1. monoclinic CdS2Te3Zn4 (010) in Cm, 4.2 Å thick: PBEsol ionization potential 5.6 eV
2. orthorhombic AgCu3 (001) in Imma, 14.7 Å thick: EAM (force field) surface energy 1.0 J/m²
3. La4CuZn in P4/mmm, Ni substituting for Cu, 1 in 4: PBEsol substitution energy -0.1 eV
4. rhombohedral CSScY in R3m, lead atom occupying an yttrium lattice site, on 1 of 13 sublattice sites: PBEsol substitution energy 4.3 eV
5. triclinic AsAuS4 in P-1, neutral gold vacancy (site 1 of 2), 36-atom supercell, referenced to the pure elements: LDA (remark: doubtful: it includes the strain energy of another functional's geometry) formation energy 1.2 eV
6. hexagonal Cu3Sn in P6_3/mmc, platinum atom occupying a tin lattice site, on 1 of 6 sublattice sites: rMS-RPBEl density of states within about 0.4 eV of the Fermi level 0.310 states/eV per atom
7. rhombohedral Cd7Se6Te in R3m, bismuth atom occupying a cadmium lattice site (site 5 of 7), on 1 of 21 sublattice sites: r2SCAN substitution energy 2.2 eV
8. CaLaGaSi in Amm2, neutral He interstitial, 28-atom cell: PBEsol density of states within about 0.4 eV of the Fermi level 0.538 states/eV per atom
9. triclinic lithium aluminum molybdate (LiAlMo2O8) in P-1, vanadium atom occupying a molybdenum lattice site (site 1 of 2), on 1 of 8 sublattice sites: SCAN+rVV10 net spin moment of the cell 1 μB, largest spin moment on one atom 0.673 μB
10. rhombohedral HfI6Na2 in R-3, freestanding sheet, 1-layer: LDA electron affinity 4.4 eV
11. tetragonal rubidium hexabromotellurate (Rb2TeBr6) in I4/m, (101)-oriented surface, 18.6 Å thick: TASK ionization potential 6.3 eV
12. cinnabar-type HgSe in P3221, Re substituting for Hg, 1 in 12: HSE06 net spin moment of the cell 1 μB, largest spin moment on one atom 0.996 μB
13. tetragonal Ge6Ir4Y in I-42m: PET-OMat-S (machine-learned potential) lowest optical phonon at the zone centre (negative if imaginary) 75.54 cm⁻¹
14. trigonal F6GaLiTl2 (11-20) in P-3m1, 11.7 Å thick: r2SCAN ionization potential 7.5 eV
15. Hf2FePtSb2 in I-42d, (110) surface, 4.4 Å film: PBEsol mean distance to the nearest neighbour 2.483 Å, distance between the film's outermost nuclei 2.653 Å, shortest distance between two atoms 2.303 Å
16. tetragonal BrFRb in I4/mmm: r2SCAN elastic constant C44 4.07 GPa, Poisson's ratio (Hill average) 0.328, longitudinal speed of sound in a polycrystal 3.000 km/s, transverse speed of sound in a polycrystal 1.518 km/s, elastic Debye temperature 169.5 K